First-principles data

Task: estimate the HSE06 result for a (001)-oriented surface of Y<sub>2</sub>Ta<sub>2</sub>C<sub>3</sub> (#12) (16.3 Å slab).
Answer: electron work function 3.88 eV

Task: estimate the HSE12 result for PtSnS (#29).
Answer: computed direct band gap 1.429 eV